compound & symmetry & system & method & result \\
\hline
ordered TiNiGe$_{0.5}$Si$_{1.5}$ & Pm & +3% isotropic strain within the (001) plane & DFT (PBE) & longest distance from Ti to its first shell of neighbours 3.146 Å; strain normal to the (001) plane -2.624 % \\
SbTiNbO$_6$ & P$\bar{1}$ & - & DFT (r2SCAN) & longest distance from Ti to its first shell of neighbours 2.179 Å \\
ZrTiO4 & Cmmm & +1% biaxial strain in the (001) plane & DFT (PBE) & longest distance from Ti to its first shell of neighbours 2.010 Å; strain normal to the (001) plane -0.629 % \\
ordered Zr$_{0.5}$Ti$_{0.5}$Si$_2$ & Amm2 & -0.5% isotropic strain within the (001) plane & DFT (PBE) & longest distance from Ti to its first shell of neighbours 2.796 Å; strain normal to the (001) plane 0.409 % \\
TiF2Br2 & Cmmm & - & PBE+D3(BJ) & longest distance from Ti to its first shell of neighbours 1.955 Å \\
TiNbSi4 & F222 & -1.5% biaxial strain in the (001) plane & DFT (PBEsol) & longest distance from Ti to its first shell of neighbours 3.188 Å; strain normal to the (001) plane 0.553 % \\
TiTaC & Imma & +2.25% isotropic strain within the (001) plane & DFT (PBEsol) & longest distance from Ti to its first shell of neighbours 2.142 Å; strain normal to the (001) plane -4.002 % \\
TiCuAl$_4$ & Amm2 & -0.5% isotropic strain within the (001) plane & DFT (PBE) & longest distance from Ti to its first shell of neighbours 2.864 Å; strain normal to the (001) plane 0.424 % \\
ordered Hf$_{0.5}$Ti$_{0.5}$Si$_2$ & F222 & under 2.5 GPa pressure & DFT (PBE) & longest distance from Ti to its first shell of neighbours 2.885 Å; change in volume -1.726 % \\
Ba$_3$ZrTi$_2$O$_9$ & Pmm2 & -1% [001] uniaxial strain & DFT (PBEsol) & longest distance from Ti to its first shell of neighbours 2.035 Å; mean transverse strain 0.220 % \\
TiGeO4 & Cmmm & +1.6% biaxial strain in the (001) plane & DFT (PBE) & longest distance from Ti to its first shell of neighbours 2.055 Å; strain normal to the (001) plane -0.854 % \\
Ba$_2$SrTi$_3$O$_9$ & Cmmm & under 8 GPa pressure & DFT (r2SCAN) & longest distance from Ti to its first shell of neighbours 1.978 Å; change in volume -3.930 % \\
Ti$_2$NbMo$_3$ & Cmmm & +1.2% isotropic strain within the (001) plane & DFT (PBEsol) & longest distance from Ti to its first shell of neighbours 3.206 Å; strain normal to the (001) plane -1.363 % \\
ordered Hf$_{0.5}$Ti$_{0.5}$O$_2$ & Pmn2$_1$ & - & DFT (PBE) & longest distance from Ti to its first shell of neighbours 2.032 Å \\
TiNbGe$_2$ & Cmmm & under 7.5 GPa pressure & DFT (r2SCAN) & longest distance from Ti to its first shell of neighbours 2.560 Å; change in volume -4.829 % \\
titania(B) & - & -1% isotropic strain within the (001) plane & DFT (PBEsol) & longest distance from Ti to its first shell of neighbours 2.134 Å; strain normal to the (001) plane 0.822 % \\